Calculated properties

[PET-OMat-S (machine-learned potential)] CoRhSb₄ (Pc): G_VRH = 54.47 GPa, E_Hill = 138.6 GPa, maximum zone-centre phonon frequency ω_max of the modelled cell = 240.1 cm-1, mixing energy relative to RhSb₂ and CoSb₂ in the P21/c structure = 8.073 meV per atom, Voigt-Reuss-Hill Poisson ratio ν_VRH = 0.272, isotropic aggregate VP = 4.562 km s⁻¹
[DFT-r2SCAN] Ba₃RuFe₂O₉ (P3̄m1), Re replacing Fe (ReFe), 1 in 4 (remark: doubtful): substitution energy = -2.41 eV
[HSE06+D3(BJ)] Sb₂S₃ (P2₁/m), 2D sheet, 1 layer: electron effective mass = 0.16 m0
[mBEEF] GaAlNP (Pmn2₁), Mn replacing Al (MnAl), 25% Mn: total spin magnetic moment of the cell = 4 μ_B, highest spin moment of any atom = 3.744 μ_B
[optB88-vdW] Ca₂Cu₃Ga₂ (C2/m), Li replacing Ga (LiGa), 1 in 8 (remark: doubtful: it includes the strain energy of another functional's geometry): substitution energy = 0.81 eV
[DFT-r2SCAN] CaLa₂O₄ (Fd3̄m), N replacing O (NO), 1 in 32: total spin magnetic moment of the cell = 1 μ_B
[PET-OMat-S (machine-learned potential)] CaLa₂Ni₂ (Cmmm), (1 0 0) surface, 6.2 Å film: surface formation energy = 0.65 J/m^2
[DFT-HSE06] In₂PAs (P4/mmm), Sb replacing As (SbAs), 1 in 8: density of electronic states g(E) within roughly 0.4 eV on either side of the Fermi level = 0.425 states/eV per atom
[PET-OMat-S (machine-learned potential)] RbCdSbBr₆ (P312): formation energy from the elements = -1.12 eV atom⁻¹
[MACE-MPA-0 (machine-learned potential)] Mg₅Ta₃N₈ (R3̄m), neutral interstitial O (Oᵢ), 32-atom cell, from the pure elements: ΔEf = 1.05 eV
[BEEF-vdW] MgScHf (P4/nmm), (1 0 0) surface, 7.9 Å film: density of electronic states g(E) within roughly 0.2 eV on either side of the Fermi level = 1.313 states/eV per atom
[DFT-HSE06] AuBiO₂ (C2/m), neutral antisite Bi on the Au sublattice (BiAu) (site 2 of 2), 32-atom cell, from the pure elements (remark: doubtful: it includes the strain energy of another functional's geometry): ΔEf = 0.69 eV
[DFT-PBEsol] TaCo₆Si₆ (P6/mmm), (101̄1) surface, 3.6 Å film: density of electronic states g(E) within roughly 0.2 eV on either side of the Fermi level = 1.168 states/eV per atom
[optPBE-vdW] rock-salt TaC (Fm-3m), Mg substituting for Ta, 1 in 16 (remark: doubtful: it includes the strain energy of another functional's geometry): substitution energy = 1.42 eV
[DFT-r2SCAN] Sc2ZrTi3Mn2P4 (Cm) (remark: doubtful): total magnetic moment per atom = 0.34 Bohr magnetons per atom
[DFT-r2SCAN] Pd₁₂TeSeS₂ (Imm2) (remark: doubtful: it relaxed to a cell whose proportions differ from the given one's by over 8%): isotropic aggregate VP = 3.635 km s⁻¹, transverse sound velocity vt of the polycrystalline aggregate = 1.151 km s⁻¹, Debye temperature (elastic) = 152.7 K
[DFT-r2SCAN] InGaPAs (R3m), neutral As vacancy defect (VAs) (site 2 of 4), 48-atom cell, from the pure elements (remark: doubtful): ΔEf = 2.40 eV
[DFT-PBEsol] Ti₃SiC (Pnma), (0 0 1) surface, 5.9 Å film: surface formation energy = 2.54 J/m^2
[BEEF-vdW] Sc₄AsTe₄ (I4/m): density of electronic states g(E) within roughly 0.4 eV on either side of the Fermi level = 0.462 states/eV per atom
[PET-OMat-S (machine-learned potential)] Mn₂CoAl (F4̄3m), Ge replacing Mn (GeMn) (next to 4 Co and 4 Mn), 1 in 16: substitution energy = 0.26 eV
[DFT-HSE06] ZrPtPd₂ (Cmcm) (remark: doubtful: it includes the strain energy of another functional's geometry): formation energy from the elements = -1.08 eV atom⁻¹
[BLYP] Sc₃Pd₇ (P1̄), Cd replacing Pd (CdPd) (site 4 of 4), 1 in 21: density of electronic states g(E) within roughly 0.4 eV on either side of the Fermi level = 0.316 states/eV per atom
[r2SCAN+rVV10] zircon-type LaVO₄, Ga replacing vanadium (Ga_V), 1 in 6: substitution energy = 8.12 eV
[DFT (LDA)] TlHfS₂F (P2₁/m), (1 0 0) surface, 15.0 Å film (remark: doubtful: it includes the strain energy of another functional's geometry): surface formation energy = 0.23 J/m^2